Ta8Zn [I4/mmm], (100) surface, 9.6 Å film
functional: r²SCAN+SOC
computed band gap: 0.0 eV